Formula, Symmetry, Case, Theory, Result
TbMnSb2, #129, +1.2% biaxial strain in the (001) plane, PBEsol+DMFT, largest long-lived d-shell local moment in the paramagnetic state 3.417 μ_B; max. d-shell μ_inst 3.581 μ_B
SrVSb2, R-3m, -, PBEsol+DMFT, largest long-lived d-shell local moment in the paramagnetic state 1.847 μ_B; max. d-shell μ_inst 2.449 μ_B; quasiparticle mass enhancement 1/Z 2.981
MgRhCo2C, #123, "+2.25% biaxial strain in the (001) plane, other dimensions held", PBEsol+DMFT, largest long-lived d-shell local moment in the paramagnetic state 0.540 μ_B; max. d-shell μ_inst 1.485 μ_B; quasiparticle mass enhancement 1/Z 2.267
Co4CuSe8, #216, -, PBEsol+DMFT, largest long-lived d-shell local moment in the paramagnetic state 0.098 μ_B; max. d-shell μ_inst 1.356 μ_B; quasiparticle mass enhancement 1/Z 1.153
TaNbPd, P4/nmm, -, PBEsol+DMFT, largest long-lived d-shell local moment in the paramagnetic state 0.126 μ_B; max. d-shell μ_inst 1.727 μ_B; quasiparticle mass enhancement 1/Z 1.049
CrB, Cmcm, +3% shear strain between [001] and [010], PBEsol+DMFT, largest long-lived d-shell local moment in the paramagnetic state 0.181 μ_B; max. d-shell μ_inst 1.869 μ_B; quasiparticle mass enhancement 1/Z 1.250
Nb2CSTe, #156, -, PBEsol+DMFT, largest long-lived d-shell local moment in the paramagnetic state 0.086 μ_B; max. d-shell μ_inst 1.691 μ_B; quasiparticle mass enhancement 1/Z 1.059
Ni2PtAl3, #156, -, PBEsol+DMFT, largest long-lived d-shell local moment in the paramagnetic state 0.096 μ_B; max. d-shell μ_inst 0.985 μ_B; quasiparticle mass enhancement 1/Z 1.211
Nb2Co8NiTa, #156, -, PBEsol+DMFT, largest long-lived d-shell local moment in the paramagnetic state 0.315 μ_B; max. d-shell μ_inst 1.746 μ_B; quasiparticle mass enhancement 1/Z 1.478
Cd2MnPN4, #42, -, PBEsol+DMFT, largest long-lived d-shell local moment in the paramagnetic state 3.913 μ_B; max. d-shell μ_inst 4.021 μ_B
Ti5TaSb2, #115, -, PBEsol+DMFT, largest long-lived d-shell local moment in the paramagnetic state 0.301 μ_B; max. d-shell μ_inst 1.685 μ_B; quasiparticle mass enhancement 1/Z 1.253
La2Fe2O3S2, #139, -1.2% uniaxial strain along [110], PBEsol+DMFT, largest long-lived d-shell local moment in the paramagnetic state 3.784 μ_B; max. d-shell μ_inst 3.816 μ_B
Li2MnSnSe4, I-4, -1.5% biaxial strain in the (110) plane, PBEsol+DMFT, largest long-lived d-shell local moment in the paramagnetic state 4.786 μ_B; max. d-shell μ_inst 4.809 μ_B
TiBi2RuO6, #146, -, PBEsol+DMFT, largest long-lived d-shell local moment in the paramagnetic state 0.032 μ_B; max. d-shell μ_inst 1.141 μ_B
VPd6Au2, #12, +1.5% shear strain between [001] and [010], PBEsol+DMFT, largest long-lived d-shell local moment in the paramagnetic state 1.625 μ_B; max. d-shell μ_inst 2.389 μ_B; quasiparticle mass enhancement 1/Z 1.972
MnGa2Al6, #190, -, PBEsol+DMFT, largest long-lived d-shell local moment in the paramagnetic state 0.592 μ_B; max. d-shell μ_inst 2.062 μ_B; quasiparticle mass enhancement 1/Z 1.564